DFT results

* a-InGaZnO$_{4}$ (low density, 5.24 g/cc), Ga atom (with a share of the trapped electrons; neighbours O at 1.91, 1.92 and 1.94 Å; nearest metal Zn at 2.51 Å; 1.72 Å from the defect) at an O vacancy holding one H (charge -1; as H on metal; the missing O was bonded to 1 Ga and 2 Zn; nearest metals Zn at 1.6 Å, Ga at 1.7 Å, Zn at 2.1 Å, Zn at 2.8 Å and Zn at 3.7 Å): r2SCAN ΔSCF (remark: not checked against measurements; a learned potential made the glass; it may ionize in a larger cell; metals trap two of the electrons, and in HSE06 such forms are almost never as stable as charge +1; without the cell's charged background, about 0.2 eV higher per unit of positive charge) core-level Ga 2p binding-energy shift (relative to its element's mean in the defect-free film) -0.71 eV
* amorphous Al$_{2}$O$_{3}$ film on a β-Ga$_{2}$O$_{3}$($\bar{2}$01) substrate, Ga atom (bonded to 6 O at 1.91 to 2.18 Å; 2.2 Å into the β-Ga2O3 from the interface) in a stack: r2SCAN ΔSCF on HSE06 geometries (remark: atoms' shifts narrowly missed their lab check; one small model of the interface; the glass has partly ordered) core-level Ga 2p binding-energy shift (relative to the mean line inside the β-Ga2O3) -0.05 eV
* amorphous phase of In-Ga-Zn-O with 1:2:1 cation stoichiometry, Ga atom (neighbours O at 1.88, 1.93, 1.96 and 2.02 Å; H at 1.60 Å; nearest metal Ga at 2.80 Å; 1.6 Å from the defect) at an O vacancy holding one H (charge -1; as H on metal; the missing O was bonded to 1 In and 2 Ga; nearest metals In at 1.6 Å, Ga at 1.7 Å, Ga at 2.0 Å, Zn at 3.4 Å and In at 3.8 Å): HSE06 ΔSCF on r2SCAN geometries (remark: not checked against measurements; a learned potential made the glass; metals trap two of the electrons, and in HSE06 such forms are almost never as stable as charge +1; without the cell's charged background, about 0.2 eV higher per unit of positive charge) core-level Ga 2p binding-energy shift (relative to its element's mean in the defect-free film) -0.45 eV
* amorphous Ga2O3, Ga atom (neighbours O at 1.83, 1.85, 1.85 and 1.90 Å; nearest metal Ga at 2.80 Å), defect-free, quenched sample 1: HSE06 ΔSCF on r2SCAN geometries (remark: not checked against measurements; a learned potential made the glass) core-level Ga 2p binding-energy shift (relative to its element's mean in the defect-free film) 0.19 eV